Computed values

| Compound | Symmetry | Case | Theory | Remark | Electronic density of states near the Fermi level (within about 0.4 eV) [states/eV per atom] |
|---|---|---|---|---|---|
| InAu5 | #155 | - | DFT-HSE06 | doubtful | 0.249 |
| ZrYSb | #139 | Vac_Y^{0}, supercell size: 30 atoms | r2SCAN+SOC | - | 0.892 |
| Sn3TaS6Se2 | - | Vac_Sn^{0} (next to 6 S) in a sheet, supercell size: 36 atoms | r2SCAN+SOC | - | 0.251 |
| TaHf2VC4 | #166 | Zr_Hf, 1 in every 8 substituted | HSE12 | - | 0.235 |
| HfCuGe2 | P4/nmm | Y substituting for Hf, 1 in 8 | DFT-PBEsol | - | 0.386 |
| La2AgSi3 | Fmmm | neutral La vacancy (next to 2 Ag and 10 Si), 24-atom cell | N12 | - | 0.464 |
| NbTi4HfN6 | #99 | Nb_Ti^{0} (site 1 of 4), supercell size: 48 atoms | DFT-r2SCAN | - | 0.397 |
| La2Pd3Zn4Al | P-4m2 | - | DFT-HSE06 | - | 0.465 |